Relaxed structures from a DFT study of Ti on In's site in InAl3As4 (P-43m)

They can include metastable forms and reference structures, such as a clean host or a free molecule. Learned potentials proposed many of the starting structures, and made any amorphous part.

A periodic cell (Al18As24In5Ti, charge +1), relaxed in r2SCAN:
48
Lattice="-5.7807 -5.7807 5.7807 -5.7807 5.7807 5.7807 -5.7807 0 -11.5614" pbc="T T T"
Al -8.67 0.036 -8.666
As -7.294 1.522 -7.268
Al -8.664 -2.887 -5.813
In -5.785 -0.004 -5.769
Al -8.676 2.904 -5.751
As -10.121 -4.333 -4.344
As -7.296 -1.521 -4.28
As -10.05 1.496 -4.275
Al -11.588 -2.888 -2.891
Al -8.664 -0.01 -2.889
Al -2.893 -0.018 -2.89
Al -11.525 2.904 -2.899
Al -5.78 2.881 -2.887
As -7.291 -4.278 -1.521
As -10.047 -1.528 -1.523
As -4.289 -1.5 -1.507
As -13.052 1.523 -1.526
As -7.286 1.498 -1.502
As -10.052 4.287 -1.5
Al -8.669 -2.906 -0.003
In -11.545 -0.003 -0.026
In -5.789 -0.002 0.015
Al -8.668 2.887 -0.003
As -1.442 -1.433 1.439
As -10.049 -4.279 1.514
As -13.048 -1.497 1.499
As -7.289 -1.525 1.514
As -10.053 1.499 1.496
As -4.289 1.525 1.523
As -7.286 4.291 1.492
Al -5.753 -2.89 2.884
Al -14.446 -0.018 2.883
Al -8.674 -0.01 2.882
Al -11.561 2.881 2.879
Al -5.817 2.905 2.894
As -7.22 -4.334 4.339
As -10.04 -1.525 4.271
As -4.263 -1.496 4.262
As -7.291 1.496 4.27
Al -8.665 2.902 5.747
Ti -5.783 -5.772 5.782
Al -8.674 -2.887 5.808
In -11.551 -0.005 5.757
In -5.778 0.008 5.775
As -7.295 -1.49 7.293
As -10.048 1.519 7.264
Al -8.67 0.037 8.662
As -10.123 -1.43 10.12

A periodic cell (Al18As24In5Ti, charge -1, atomic moments summing to 1.5 μB), relaxed in r2SCAN:
48
Lattice="-5.7807 -5.7807 5.7807 -5.7807 5.7807 5.7807 -5.7807 0 -11.5614" pbc="T T T"
As -7.284 1.506 -7.299
Al -8.681 -2.897 -5.765
In -5.777 0.002 -5.802
Al -8.678 2.901 -5.809
As -10.08 -4.299 -4.306
As -7.275 -1.495 -4.281
As -10.057 1.511 -4.283
Al -11.54 -2.899 -2.909
Al -5.778 -2.886 -2.891
Al -8.672 0.006 -2.901
Al -2.878 0.026 -2.882
Al -11.582 2.9 -2.904
As -7.279 -4.275 -1.501
As -10.052 -1.497 -1.506
As -4.266 -1.508 -1.513
As -13.072 1.507 -1.506
As -7.282 1.501 -1.503
As -10.047 4.274 -1.516
Al -8.669 -2.887 -0.003
In -11.572 -0.001 -0.007
In -5.763 -0.001 -0.002
Al -8.669 2.896 -0.002
As -10.061 -4.275 1.495
As -13.071 -1.504 1.506
As -7.285 -1.494 1.497
As -10.058 1.502 1.499
As -4.267 1.508 1.503
As -7.291 4.278 1.508
Al -11.565 -2.887 2.884
Al -5.8 -2.9 2.902
Al -14.462 0.026 2.875
Al -8.666 0.007 2.894
Al -2.881 -0.023 2.878
Al -5.759 2.901 2.898
As -7.262 -4.298 4.3
As -10.061 -1.499 4.271
As -4.275 -1.51 4.274
As -7.283 1.512 4.279
As -4.3 4.3 4.299
Ti -5.781 -5.779 5.778
Al -8.658 -2.897 5.76
In -11.559 0.001 5.79
In -5.779 -0.004 5.776
Al -8.661 2.899 5.806
As -7.284 -1.506 7.281
As -10.058 1.505 7.293
As -7.26 4.299 7.259
Al -8.679 -0.021 8.679

A periodic cell (Al18As24In5Ti, charge -3, atomic moments summing to 2 μB), relaxed in r2SCAN:
48
Lattice="-5.7807 -5.7807 5.7807 -5.7807 5.7807 5.7807 -5.7807 0 -11.5614" pbc="T T T"
As -7.282 1.51 -7.305
Al -8.687 -2.913 -5.764
In -5.772 0.019 -5.801
Al -8.672 2.918 -5.82
As -10.077 -4.318 -4.314
As -7.282 -1.482 -4.29
As -10.053 1.531 -4.291
Al -11.526 -2.912 -2.923
Al -5.778 -2.868 -2.899
Al -14.444 -0.02 -2.89
Al -8.67 0.03 -2.908
Al -2.871 0.041 -2.887
Al -11.581 2.92 -2.911
As -7.274 -4.251 -1.502
As -15.84 -1.459 -1.499
As -10.046 -1.487 -1.52
As -4.259 -1.497 -1.52
As -13.063 1.511 -1.514
As -7.274 1.522 -1.51
As -10.041 4.288 -1.521
Al -8.659 -2.858 -0.005
In -11.56 0.008 -0.014
In -5.759 0.012 -0.01
Al -8.664 2.906 -0.007
As -10.054 -4.25 1.487
As -13.064 -1.493 1.5
As -7.269 -1.481 1.502
As -1.486 -1.461 1.483
As -10.055 1.522 1.496
As -4.263 1.513 1.5
As -7.284 4.291 1.501
Al -11.553 -2.869 2.879
Al -5.796 -2.915 2.905
Al -14.455 0.041 2.87
Al -8.653 0.03 2.887
Al -2.878 -0.02 2.872
Al -5.748 2.922 2.895
As -7.25 -4.315 4.296
As -10.042 -1.486 4.266
As -4.269 -1.516 4.269
As -7.276 1.532 4.276
Al -8.639 -2.908 5.746
In -11.549 0.015 5.777
In -5.768 -0.005 5.766
Al -8.655 2.918 5.805
Ti -5.775 5.766 5.772
As -7.269 -1.51 7.27
As -10.043 1.506 7.288

A periodic cell (Al18As24In5Ti, atomic moments summing to 0.9 μB), relaxed in r2SCAN:
48
Lattice="-5.7807 -5.7807 5.7807 -5.7807 5.7807 5.7807 -5.7807 0 -11.5614" pbc="T T T"
Al -8.651 0 -8.688
As -7.282 1.508 -7.286
Al -8.665 -2.887 -5.792
In -5.772 0.001 -5.785
Al -8.672 2.895 -5.782
As -10.104 -4.293 -4.336
As -7.283 -1.501 -4.283
As -10.05 1.501 -4.278
Al -11.564 -2.889 -2.898
Al -8.666 -0.001 -2.892
Al -2.874 0.008 -2.87
Al -11.553 2.894 -2.899
As -7.294 -4.276 -1.518
As -10.051 -1.509 -1.511
As -4.276 -1.507 -1.51
As -13.063 1.509 -1.516
As -7.282 1.504 -1.504
As -10.047 4.282 -1.514
Al -8.669 -2.894 -0.002
In -11.559 -0.001 -0.014
In -5.774 0 0.003
Al -8.669 2.894 -0.003
As -10.046 -4.277 1.511
As -13.06 -1.503 1.502
As -7.284 -1.505 1.502
As -10.056 1.505 1.498
As -4.276 1.511 1.513
As -7.291 4.286 1.505
Al -11.558 -2.89 2.891
Al -5.776 -2.89 2.891
Al -14.465 0.008 2.863
Al -8.672 -0.002 2.884
Al -11.563 2.89 2.882
Al -5.789 2.897 2.894
As -7.236 -4.293 4.33
As -10.053 -1.504 4.273
As -4.262 -1.498 4.262
As -7.29 1.501 4.272
As -4.33 4.299 4.329
Ti -5.783 -5.775 5.781
Al -8.674 -2.887 5.786
In -11.564 -0.001 5.772
In -5.779 0.002 5.777
Al -8.668 2.892 5.778
As -7.234 4.297 7.23
As -7.298 -1.494 7.294
As -10.06 1.504 7.281
Al -8.691 0.002 8.684

A periodic cell (Al36As48In11Ti, charge +1), relaxed in r2SCAN:
96
Lattice="5.7807 11.5614 5.7807 5.7807 5.7807 -11.5614 -5.7807 11.5614 -5.7807" pbc="T T T"
Al 2.898 11.548 -14.442
Al 0.029 14.455 -14.449
As 4.265 13.08 -13.075
As 1.503 15.842 -13.053
As 4.258 18.853 -13.082
As 4.263 24.624 -13.077
In -0.002 11.577 -11.556
Al 2.893 14.454 -11.553
In -0.004 17.354 -11.553
Al 2.887 20.228 -11.559
Ti 5.781 28.896 -11.559
Al 2.893 8.673 -11.529
As 4.278 10.074 -10.059
As -1.505 15.841 -10.056
As 4.276 15.846 -10.056
As 4.281 21.615 -10.061
As 1.507 13.074 -10.049
As 7.291 13.076 -10.049
As 1.509 18.851 -10.048
As 7.3 18.854 -10.04
Al 2.887 5.813 -8.672
Al -0.012 8.686 -8.66
Al 5.751 8.67 -8.676
Al 8.661 11.547 -8.679
Al -2.894 11.594 -8.672
Al 2.887 11.565 -8.666
Al 0.006 14.465 -8.669
Al 5.777 14.455 -8.674
Al 2.888 17.34 -8.664
Al 5.78 20.231 -8.664
Al 2.897 23.118 -8.677
As 4.266 7.297 -7.282
As 7.281 10.037 -7.3
As 1.504 10.06 -7.285
As -1.504 13.078 -7.294
As 4.268 13.08 -7.291
As 1.5 15.848 -7.271
As 7.274 15.846 -7.282
As 4.26 18.863 -7.285
As 1.504 21.629 -7.287
As 7.294 21.604 -7.272
As 4.276 24.643 -7.306
As 10.131 18.776 -7.209
Al 2.899 2.905 -5.79
In 0.004 5.795 -5.781
Al -2.89 8.675 -5.751
Al 2.89 8.684 -5.772
In 0.007 11.573 -5.784
In 5.787 11.573 -5.796
Al -2.897 14.451 -5.807
Al 2.889 14.457 -5.775
Al 8.671 14.457 -5.806
In -0.016 17.354 -5.773
In 5.768 17.359 -5.781
Al 2.877 20.24 -5.775
As 1.51 7.293 -4.272
As -1.493 10.062 -4.278
As 4.289 10.068 -4.28
As -4.35 12.996 -4.349
As 1.511 13.07 -4.27
As 7.306 13.081 -4.279
As -1.52 15.82 -4.28
As 4.274 15.849 -4.276
As 10.125 15.909 -4.34
As 1.5 18.861 -4.253
As 7.273 18.862 -4.267
As 4.256 21.631 -4.267
Al 0.031 2.892 -2.886
Al 2.894 5.784 -2.892
Al 0.006 8.673 -2.885
Al 5.784 8.677 -2.89
Al -2.891 11.536 -2.889
Al 2.896 11.559 -2.892
Al 0 14.447 -2.892
Al 5.783 14.46 -2.902
Al 2.883 17.338 -2.881
Al -0.029 20.238 -2.889
As 1.502 4.292 -1.502
As 4.269 7.299 -1.511
As 1.505 10.064 -1.504
As 4.274 13.082 -1.519
As 1.5 15.834 -1.498
As 7.293 15.849 -1.523
As 4.255 18.862 -1.502
As 1.437 21.689 -1.434
In -0.003 5.806 -0.002
Al 2.886 8.674 -0.002
In -0.001 11.569 0
In 5.779 11.578 -0.011
Al 2.895 14.45 0.003
In -0.001 17.346 0
As 4.277 10.065 1.494
As 7.293 13.08 1.494
As 4.288 15.822 1.515
As 1.514 18.84 1.515
Al 2.89 11.539 2.892

A periodic cell (Al36As48In11Ti, charge -1, atomic moments summing to 1.5 μB), relaxed in r2SCAN:
96
Lattice="5.7807 11.5614 5.7807 5.7807 5.7807 -11.5614 -5.7807 11.5614 -5.7807" pbc="T T T"
As 1.501 15.836 -13.071
Al 2.885 14.453 -11.565
In -0.002 17.351 -11.575
Al 2.892 20.235 -11.562
As 4.277 10.05 -10.059
As 1.51 13.066 -10.052
As -1.5 15.838 -10.064
As 4.281 15.834 -10.061
As 1.51 18.848 -10.053
As 4.278 21.622 -10.059
Al 5.803 8.652 -8.687
Al 2.892 11.547 -8.675
Al -0.005 14.445 -8.671
Al 5.788 14.454 -8.665
Al 2.892 17.332 -8.673
Al 0.001 20.23 -8.67
Al 5.785 20.235 -8.674
Al 2.888 23.117 -8.665
Al 5.754 26.026 -8.687
As 4.264 7.291 -7.301
As 1.497 10.057 -7.281
As 7.28 10.057 -7.283
As -1.521 13.072 -7.296
As 4.267 13.069 -7.294
As 1.501 15.834 -7.285
As 7.291 15.836 -7.282
As 4.271 18.85 -7.296
As 1.5 21.614 -7.278
As 7.285 21.618 -7.283
As 4.267 24.63 -7.288
Al 2.889 8.664 -5.784
In -0.014 11.57 -5.782
In 5.781 11.568 -5.78
Al -2.908 14.433 -5.757
Al 2.891 14.449 -5.778
Al 8.688 14.466 -5.752
In 0.001 17.349 -5.779
In 5.79 17.35 -5.782
Al 2.896 20.229 -5.776
Al 8.687 20.214 -5.801
In 5.778 23.127 -5.784
As 1.508 7.285 -4.269
As -1.51 10.056 -4.279
As 4.276 10.053 -4.28
As -4.305 13.037 -4.304
As 1.507 13.067 -4.269
As 7.286 13.065 -4.269
As -1.502 15.838 -4.281
As 4.283 15.834 -4.28
As 10.092 15.866 -4.309
As 1.511 18.846 -4.274
As 7.299 18.847 -4.271
As 4.283 21.618 -4.278
Al 2.886 5.766 -2.887
Al -0.005 8.672 -2.895
Al -2.91 11.577 -2.909
Al 2.888 11.551 -2.888
Al 5.783 14.448 -2.883
Al -0.002 14.454 -2.888
Al -2.884 17.336 -2.883
Al 2.895 17.336 -2.892
Al 8.687 17.306 -2.907
Al 0.027 20.247 -2.872
Al 5.785 20.223 -2.896
Al 2.872 23.088 -2.874
As 1.502 4.269 -1.503
As -1.513 7.287 -1.512
As 4.267 7.289 -1.512
As 1.5 10.052 -1.499
As -1.513 13.07 -1.512
As 4.263 13.069 -1.508
As 1.502 15.841 -1.502
As 7.282 15.836 -1.497
As 4.272 18.85 -1.512
As -1.514 18.861 -1.512
As 1.471 21.647 -1.468
Ti -0.001 0.001 0
In -0.002 5.778 -0.002
Al 2.895 8.672 0.009
In -0.002 11.572 -0.002
In 5.778 11.569 0.01
Al 8.664 14.442 0.006
Al 2.886 14.453 0.007
In 5.776 17.346 -0.002
In -0.002 17.362 -0.001
Al 2.873 20.245 -0.024
As 1.509 7.283 1.51
As 4.279 10.056 1.51
As 1.508 13.063 1.51
As 7.289 13.066 1.518
As 4.278 15.837 1.504
As 1.508 18.857 1.51
Al 2.91 11.577 2.911
Al 5.759 14.433 2.907
Al 2.882 17.335 2.884
As 4.303 13.038 4.304

A periodic cell (Al36As48In11Ti, atomic moments summing to 0.9 μB), relaxed in r2SCAN:
96
Lattice="5.7807 11.5614 5.7807 5.7807 5.7807 -11.5614 -5.7807 11.5614 -5.7807" pbc="T T T"
Ti 0.003 17.334 -17.337
As 1.443 18.796 -15.866
Al 2.878 17.337 -14.456
Al 0.001 14.451 -14.445
Al 2.885 23.112 -14.448
As 4.264 13.074 -13.076
As 1.505 15.835 -13.055
As 4.261 18.85 -13.075
Al 2.913 8.649 -11.556
In 0.004 11.561 -11.556
Al 2.891 14.451 -11.555
In -0.003 17.354 -11.565
Al 2.889 20.231 -11.559
In 5.778 23.13 -11.562
As 4.28 10.06 -10.06
As -1.503 15.841 -10.061
As 4.282 15.838 -10.056
As 1.508 18.849 -10.051
As 4.279 21.616 -10.057
As 1.506 13.071 -10.047
As 7.29 13.069 -10.049
As 7.287 24.628 -10.05
Al -0.004 8.674 -8.672
Al 5.777 8.666 -8.672
Al 2.888 11.553 -8.673
Al -0.004 14.455 -8.668
Al 5.784 14.453 -8.666
Al 2.889 17.334 -8.67
Al 5.786 20.229 -8.669
Al 2.894 23.115 -8.668
As 4.259 7.297 -7.287
As 1.499 10.059 -7.283
As 7.279 10.052 -7.283
As -1.519 13.071 -7.295
As 4.264 13.074 -7.294
As 1.5 15.839 -7.28
As 7.286 15.844 -7.281
As 4.265 18.854 -7.293
As 1.5 21.62 -7.282
As 7.3 21.601 -7.277
As 4.274 24.627 -7.287
Al 2.893 2.894 -5.784
In -0.005 5.8 -5.781
Al -2.91 8.688 -5.779
Al 2.889 8.679 -5.775
In -0.004 11.573 -5.783
In 5.787 11.581 -5.785
Al -2.915 14.431 -5.78
Al 2.888 14.452 -5.777
Al 8.69 14.471 -5.778
In -0.016 17.343 -5.782
In 5.777 17.353 -5.782
Al 2.883 20.229 -5.778
As 1.511 7.291 -4.269
As -1.506 10.063 -4.28
As 4.286 10.066 -4.28
As 1.508 13.068 -4.269
As 7.306 13.08 -4.271
As -1.521 15.822 -4.279
As 4.279 15.839 -4.277
As 10.12 15.884 -4.301
As 1.501 18.842 -4.271
As 7.288 18.848 -4.269
As 4.267 21.619 -4.277
Al 0.004 2.885 -2.888
Al 2.889 5.773 -2.888
Al -0.004 8.672 -2.893
Al 5.782 8.672 -2.89
Al 2.89 11.554 -2.889
Al -0.005 14.447 -2.89
Al 5.785 14.454 -2.89
Al 2.887 17.334 -2.888
Al 8.678 17.337 -2.895
Al -0.003 20.235 -2.893
Al 2.877 23.117 -2.887
As 1.499 4.278 -1.502
As 4.266 7.293 -1.514
As 1.498 10.057 -1.504
As 4.269 13.073 -1.515
As 1.499 15.834 -1.503
As 7.282 15.847 -1.506
As -1.513 18.852 -1.514
As 4.255 18.864 -1.511
As 1.441 21.665 -1.474
In -0.003 5.795 -0.002
Al 2.886 8.67 0
In -0.002 11.57 -0.002
In 5.778 11.572 0.001
Al 2.89 14.45 0.002
As 4.273 10.057 1.495
As 1.514 13.066 1.513
As 7.294 13.075 1.502
As 4.283 15.832 1.502
Al 2.903 11.559 2.899
Al 2.892 17.331 2.888
As 4.341 13.013 4.311

A periodic cell (Al18As24In5Ti, charge +1), relaxed in HSE06:
48
Lattice="-5.7807 -5.7807 5.7807 -5.7807 5.7807 5.7807 -5.7807 0 -11.5614" pbc="T T T"
Al -8.666 0.037 -8.673
As -7.296 1.521 -7.268
Al -8.669 -2.891 -5.816
In -5.785 -0.002 -5.767
Al -8.678 2.908 -5.752
As -10.127 -4.336 -4.348
As -7.3 -1.526 -4.282
As -10.051 1.499 -4.277
Al -11.591 -2.892 -2.895
Al -8.666 -0.009 -2.893
Al -2.886 -0.02 -2.886
Al -11.526 2.909 -2.905
Al -5.779 2.88 -2.886
As -7.294 -4.281 -1.526
As -10.048 -1.532 -1.525
As -4.289 -1.5 -1.508
As -13.052 1.526 -1.531
As -7.287 1.496 -1.503
As -10.054 4.287 -1.5
Al -8.669 -2.909 -0.003
In -11.547 -0.003 -0.028
In -5.789 -0.004 0.017
Al -8.67 2.886 -0.002
As -1.435 -1.425 1.429
As -10.045 -4.28 1.519
As -13.048 -1.498 1.499
As -7.289 -1.53 1.518
As -10.052 1.495 1.497
As -4.29 1.526 1.524
As -7.284 4.289 1.491
Al -5.751 -2.893 2.888
Al -14.452 -0.02 2.878
Al -8.672 -0.01 2.885
Al -11.562 2.88 2.878
Al -5.814 2.912 2.898
As -7.214 -4.338 4.346
As -10.038 -1.528 4.273
As -4.261 -1.492 4.258
As -7.287 1.5 4.269
Al -8.662 2.905 5.747
Ti -5.784 -5.766 5.785
Al -8.67 -2.89 5.811
In -11.549 -0.003 5.757
In -5.778 0.005 5.775
As -7.296 -1.488 7.296
As -10.044 1.52 7.266
Al -8.675 0.035 8.667
As -10.132 -1.42 10.133

A periodic cell (Al18As24In5Ti, net moment 1 μB), relaxed in HSE06:
48
Lattice="-5.7807 -5.7807 5.7807 -5.7807 5.7807 5.7807 -5.7807 0 -11.5614" pbc="T T T"
As -7.276 1.506 -7.288
As -10.105 4.304 -7.228
Al -8.671 -2.884 -5.791
In -5.769 0.002 -5.78
Al -8.677 2.888 -5.787
As -10.098 -4.293 -4.333
As -7.282 -1.506 -4.282
As -10.051 1.498 -4.275
Al -11.563 -2.891 -2.904
Al -8.665 -0.002 -2.893
Al -2.87 0.006 -2.874
Al -11.562 2.895 -2.907
As -7.295 -4.273 -1.523
As -10.052 -1.512 -1.514
As -4.268 -1.506 -1.504
As -13.066 1.512 -1.513
As -7.283 1.506 -1.503
As -10.056 4.277 -1.516
Al -8.669 -2.893 -0.003
In -11.56 -0.002 -0.013
In -5.776 -0.002 0.002
Al -8.67 2.898 -0.002
As -10.044 -4.273 1.515
As -13.069 -1.505 1.496
As -7.285 -1.51 1.507
As -10.056 1.504 1.497
As -4.275 1.512 1.506
As -7.281 4.278 1.507
Al -11.564 -2.888 2.887
Al -5.78 -2.893 2.898
Al -14.468 0.005 2.865
Al -8.674 -0.002 2.886
Al -2.87 0.004 2.871
Al -11.557 2.894 2.885
Al -5.778 2.896 2.901
As -7.244 -4.294 4.329
As -10.056 -1.508 4.274
As -4.263 -1.493 4.259
As -7.288 1.5 4.269
Ti -5.783 -5.77 5.783
Al -8.667 -2.883 5.786
In -11.567 0.001 5.77
In -5.778 0 5.776
Al -8.664 2.886 5.782
As -7.24 4.301 7.228
As -7.294 -1.489 7.295
As -10.064 1.504 7.285
Al -8.691 0.003 8.686

A periodic cell (Al18As24In5Ti, charge -1, net moment 2 μB), relaxed in HSE06:
48
Lattice="-5.7807 -5.7807 5.7807 -5.7807 5.7807 5.7807 -5.7807 0 -11.5614" pbc="T T T"
As -7.28 1.501 -7.299
Al -8.684 -2.901 -5.765
In -5.772 -0.002 -5.804
Al -8.685 2.896 -5.817
As -10.072 -4.292 -4.299
As -7.278 -1.496 -4.285
As -10.053 1.513 -4.276
Al -11.542 -2.903 -2.915
Al -5.781 -2.879 -2.886
Al -8.671 0.005 -2.897
Al -2.876 0.031 -2.882
Al -11.592 2.897 -2.906
As -7.283 -4.27 -1.498
As -10.062 -1.497 -1.508
As -4.255 -1.512 -1.511
As -13.069 1.499 -1.501
As -7.281 1.513 -1.512
As -10.048 4.269 -1.525
Al -8.67 -2.875 -0.002
In -11.57 -0.002 0.005
In -5.765 -0.002 -0.015
Al -8.669 2.9 -0.002
As -10.058 -4.272 1.491
As -13.083 -1.51 1.503
As -7.275 -1.494 1.5
As -1.484 -1.484 1.482
As -10.058 1.512 1.506
As -4.27 1.5 1.496
As -7.289 4.271 1.517
Al -11.559 -2.879 2.879
Al -5.799 -2.903 2.907
Al -14.463 0.031 2.874
Al -8.668 0.004 2.891
Al -2.879 -0.025 2.875
Al -5.749 2.898 2.901
As -7.268 -4.293 4.294
As -10.06 -1.498 4.279
As -4.276 -1.504 4.277
As -7.287 1.513 4.271
Ti -5.78 -5.775 5.779
Al -8.655 -2.901 5.76
In -11.565 -0.001 5.793
In -5.778 0.003 5.776
Al -8.656 2.895 5.813
As -7.282 -1.502 7.278
As -10.061 1.5 7.294
Al -8.681 -0.025 8.68
As -10.076 -1.484 10.075

A periodic cell (Al18As24In5Ti, charge -3, net moment 4 μB), relaxed in HSE06:
48
Lattice="-5.7807 -5.7807 5.7807 -5.7807 5.7807 5.7807 -5.7807 0 -11.5614" pbc="T T T"
As -10.05 -1.511 -7.29
As -7.281 1.509 -7.308
Al -8.685 -2.908 -5.764
In -5.768 0.014 -5.806
Al -8.675 2.914 -5.824
As -10.069 -4.303 -4.305
As -7.279 -1.482 -4.291
As -10.053 1.533 -4.289
Al -11.529 -2.907 -2.924
Al -5.778 -2.868 -2.897
Al -14.448 -0.02 -2.888
Al -8.67 0.027 -2.909
Al -2.87 0.043 -2.888
Al -11.584 2.916 -2.911
As -7.274 -4.254 -1.501
As -10.05 -1.487 -1.519
As -4.251 -1.501 -1.521
As -13.064 1.509 -1.511
As -7.276 1.525 -1.515
As -10.039 4.283 -1.527
Al -8.66 -2.859 -0.005
In -11.56 0.006 -0.006
In -5.759 0.01 -0.018
Al -8.664 2.907 -0.007
As -10.054 -4.254 1.485
As -13.071 -1.498 1.501
As -7.266 -1.483 1.5
As -1.486 -1.468 1.484
As -10.052 1.523 1.5
As -4.262 1.512 1.495
As -7.284 4.286 1.507
Al -11.551 -2.868 2.877
Al -5.795 -2.91 2.906
Al -14.454 0.043 2.869
Al -8.652 0.027 2.888
Al -2.877 -0.021 2.87
Al -5.745 2.916 2.895
As -7.257 -4.302 4.289
As -10.043 -1.485 4.268
As -7.276 1.533 4.275
Al -8.64 -2.904 5.747
In -11.553 0.011 5.781
In -5.769 0 5.768
Al -8.653 2.913 5.809
As -7.271 -1.505 7.27
As -10.047 1.506 7.291
As -10.059 -1.468 10.059
Ti -11.554 -0.005 11.553

A periodic cell (Al18As24In5Ti, charge +1), relaxed in DD-RSH-CAM:
48
Lattice="-5.7807 -5.7807 5.7807 -5.7807 5.7807 5.7807 -5.7807 0 -11.5614" pbc="T T T"
Al -8.664 0.037 -8.674
As -7.298 1.523 -7.268
Al -8.671 -2.893 -5.816
In -5.786 -0.002 -5.767
Al -8.68 2.911 -5.753
As -10.131 -4.341 -4.353
As -7.302 -1.528 -4.282
As -10.05 1.5 -4.277
Al -11.591 -2.894 -2.897
Al -8.667 -0.01 -2.893
Al -2.884 -0.02 -2.884
Al -11.526 2.911 -2.908
Al -5.779 2.88 -2.886
As -7.296 -4.281 -1.528
As -10.047 -1.535 -1.528
As -4.288 -1.501 -1.509
As -13.052 1.528 -1.533
As -7.288 1.496 -1.503
As -10.054 4.286 -1.5
Al -8.669 -2.909 -0.003
In -11.547 -0.003 -0.03
In -5.788 -0.003 0.019
Al -8.669 2.887 -0.002
As -1.431 -1.42 1.425
As -10.043 -4.28 1.521
As -13.048 -1.498 1.5
As -7.289 -1.532 1.52
As -10.052 1.496 1.498
As -4.29 1.528 1.527
As -7.284 4.289 1.491
Al -5.751 -2.895 2.89
Al -14.454 -0.02 2.876
Al -8.672 -0.01 2.886
Al -11.562 2.88 2.878
Al -5.814 2.914 2.9
As -10.036 -1.531 4.273
As -4.259 -1.493 4.256
As -7.288 1.5 4.27
As -7.21 -4.343 4.35
Al -8.66 2.907 5.747
Ti -5.783 -5.767 5.784
Al -8.668 -2.892 5.811
In -11.548 -0.002 5.756
In -5.778 0.004 5.776
As -7.298 -1.488 7.298
As -10.043 1.522 7.266
Al -8.677 0.035 8.669
As -10.135 -1.416 10.136

A periodic cell (Al18As24In5Ti, net moment 1 μB), relaxed in DD-RSH-CAM:
48
Lattice="-5.7807 -5.7807 5.7807 -5.7807 5.7807 5.7807 -5.7807 0 -11.5614" pbc="T T T"
As -7.276 1.505 -7.289
As -10.099 4.3 -7.227
Al -8.668 -2.88 -5.792
In -5.768 0.002 -5.781
Al -8.674 2.885 -5.786
As -10.09 -4.288 -4.335
As -13.074 -1.489 -4.266
As -7.28 -1.505 -4.28
As -10.051 1.499 -4.274
Al -11.561 -2.892 -2.906
Al -8.665 -0.002 -2.892
Al -2.871 0.007 -2.874
Al -11.563 2.896 -2.908
As -7.295 -4.273 -1.523
As -10.051 -1.514 -1.516
As -4.267 -1.507 -1.506
As -13.067 1.513 -1.514
As -7.284 1.506 -1.503
As -10.055 4.275 -1.517
Al -8.669 -2.893 -0.003
In -11.56 -0.003 -0.014
In -5.775 -0.002 0.003
Al -8.67 2.898 -0.002
As -10.044 -4.272 1.515
As -13.07 -1.504 1.497
As -7.286 -1.511 1.508
As -10.056 1.505 1.497
As -4.274 1.514 1.507
As -7.282 4.278 1.509
Al -11.565 -2.888 2.887
Al -5.781 -2.893 2.899
Al -14.468 0.007 2.866
Al -8.673 -0.002 2.886
Al -2.87 0.003 2.871
Al -11.557 2.893 2.885
Al -5.777 2.898 2.902
As -7.25 -4.29 4.331
As -10.057 -1.508 4.272
As -4.263 -1.494 4.258
As -7.288 1.5 4.268
Ti -5.783 -5.771 5.784
Al -8.67 -2.879 5.787
In -11.568 0.001 5.77
In -5.778 0 5.776
Al -8.668 2.882 5.781
As -7.247 4.296 7.226
As -10.065 1.504 7.286
Al -8.691 0.002 8.686

A periodic cell (Al18As24In5Ti, charge -1, net moment 2 μB), relaxed in DD-RSH-CAM:
48
Lattice="-5.7807 -5.7807 5.7807 -5.7807 5.7807 5.7807 -5.7807 0 -11.5614" pbc="T T T"
As -7.28 1.5 -7.3
Al -8.681 -2.898 -5.764
In -5.772 -0.002 -5.805
Al -8.682 2.893 -5.818
As -10.063 -4.283 -4.29
As -7.277 -1.494 -4.283
As -10.052 1.514 -4.276
Al -11.541 -2.9 -2.911
Al -5.78 -2.879 -2.886
Al -8.671 0.005 -2.896
Al -2.879 0.032 -2.885
Al -11.592 2.894 -2.903
As -7.282 -4.269 -1.496
As -10.06 -1.496 -1.507
As -4.253 -1.513 -1.513
As -13.071 1.498 -1.499
As -7.282 1.513 -1.511
As -10.046 4.267 -1.526
Al -8.67 -2.875 -0.002
In -11.57 -0.003 0.006
In -5.764 -0.002 -0.016
Al -8.669 2.9 -0.002
As -10.06 -4.27 1.49
As -13.084 -1.511 1.505
As -7.277 -1.492 1.499
As -10.057 1.513 1.506
As -4.269 1.499 1.495
As -7.291 4.27 1.518
Al -11.561 -2.879 2.879
Al -5.8 -2.9 2.904
Al -14.46 0.031 2.877
Al -8.669 0.005 2.891
Al -2.881 -0.027 2.877
Al -5.749 2.895 2.898
As -7.277 -4.284 4.284
As -10.06 -1.497 4.277
As -4.276 -1.506 4.277
As -7.288 1.514 4.271
As -4.288 4.288 4.286
Ti -5.78 -5.774 5.779
Al -8.657 -2.898 5.759
In -11.565 -0.002 5.794
In -5.778 0.003 5.776
Al -8.659 2.892 5.813
As -7.281 -1.503 7.277
As -10.061 1.499 7.295
As -7.273 4.287 7.271
Al -8.679 -0.026 8.679
